Simulation summary

Calculations on the reaction Si4H10(g) → Si2H5* + Si2H5* (dissociative adsorption) at the two atoms of one dimer (bare Si and bare Si) on H-terminated Si(001)-(2×1) except at the reaction site (2.36 nm² slab cell) with r2SCAN+rVV10 yield a Si-Si distance at the transition state (a bond that the reaction forms, longer of two) of 2.66 Å and a lower bound on the imaginary frequency of the transition state of 184 1/cm.